Computed values

* tetragonal Ag2AlMnS4 in I-4, tetragonal, V(Ag)^× (site 2 of 2), 32-atom supercell, referenced to the pure elements: r²SCAN formation energy 1.31 eV
* tetragonal Au2InZn2 in I4/mmm, tetragonal: HSE density of states within about 0.4 eV of the Fermi level 0.279 states/eV per atom
* trigonal N3ScZr2(10-10) slab in P-3m1, trigonal, 5.5 Å thin film: TM (remark: doubtful: it includes the strain energy of another functional's geometry) surface energy 3.33 J/m2
* orthorhombic Ir5Ta(010) slab in Cmmm, orthorhombic, 5.8 Å thin film: GGA-PBEsol work function 5.17 eV
* tetragonal AgCuSb in P4/nmm, tetragonal, As(Sb), sublattice concentration 1/8: HSE (remark: doubtful: it includes the strain energy of another functional's geometry) substitution energy 0.19 eV
* Ti4Co3Pd in R-3m: GGA-PBEsol formation energy -0.40 eV/atom
* monoclinic As4Ba3In2(010) slab in C2/m, monoclinic, 8.8 Å thin film: r²SCAN electron affinity 3.13 eV
* Mn2IrRhCo2Al2 in P-4m2, neutral Mn-on-Rh antisite, 32-atom cell: PBEsol+DMFT largest lasting moment of a d shell in the paramagnet 3.503 μB, largest instantaneous moment of a d shell 3.679 μB
* monoclinic O6Si2V(001) slab in C2/c, monoclinic, 5.0 Å thin film: HSE12s largest spin moment on one atom 0.841 μB
* orthorhombic CoMgZr in Cmcm, orthorhombic: HSE12s density of states within about 0.4 eV of the Fermi level 0.414 states/eV per atom
* Li2O in P42/mnm, (110) surface, 9.1 Å film: optB88-vdW electron affinity 0.86 eV
* orthorhombic Hg4SSe3 in Amm2, orthorhombic: Stillinger-Weber (force field) volume 27.3 Å³/atom
* SrGaP in Pnma, Te substituting for P, 1 in 8: r2SCAN+rVV10+SOC (remark: doubtful: it includes the strain energy of another functional's geometry) substitution energy 0.39 eV
* monoclinic Pd5Pt(010) slab in C2/m, monoclinic, 16.5 Å thin film: GGA-PBEsol surface energy 1.98 J/m2
* orthorhombic AlGaIn3Sb5(100) slab in Imm2, orthorhombic, 6.8 Å thin film: vdW-DF3-opt1 (remark: doubtful: the gap is so narrow that the bands may be crossed or inverted) theoretical band gap 0.12 eV
* Pb2CoWO6 in C2/m: SOGGA (remark: not the ground state) largest spin moment on one atom 2.597 μB
* Sr3CaY2O6 in Cm: HSE theoretical band gap 0.00 eV
* tetragonal CrPt12Ti3 in P4/mmm, tetragonal, V(Pt)^× (site 3 of 5), 32-atom supercell, referenced to the pure elements: PET-OMat-S (machine-learned potential) formation energy 2.01 eV
* orthorhombic Al3FeSi2 in Pbcn, orthorhombic, Mn(Fe), sublattice concentration 1/4: LDA substitution energy 0.50 eV
* InGaAlSb3 in Pm, neutral In vacancy (site 1 of 2), 48-atom cell, from the pure elements: r2SCAN+rVV10 (remark: doubtful) formation energy 2.02 eV
* LaPt, (110) film, about 13 Å thick, with Sm for the outermost La: GGA-PBEsol mean distance to the nearest neighbour 2.878 Å, height between the outermost atoms 10.37 Å, distance from a replaced site to the nearest atom of the rest of the film 2.862 Å
* rhombohedral Ag4GeSb3Te8 in R-3m, rhombohedral, Br(Te) (next to 3 Ag and 3 Sb), sublattice concentration 1/16: r²SCAN lattice constant a 8.588 Å, lattice constant c 20.81 Å, mean distance from the doped site to its 6 nearest neighbours 3.073 Å, change in volume per atom 0.457 %
* orthorhombic Al3CoCu2Sc2Zr(010) slab in Amm2, orthorhombic, 22.6 Å thin film: r²SCAN mean distance to the nearest neighbour 2.535 Å, distance between the film's outermost nuclei 21.28 Å, shortest distance between two atoms 2.376 Å
* monoclinic Ba2Nb2O7 in P2_1, monoclinic, Na(Ba) (12-fold site), sublattice concentration 1/8: r2SCAN+D3(BJ)-ATM (remark: doubtful) net spin moment of the cell 0.333 μB, largest spin moment on one atom 0.114 μB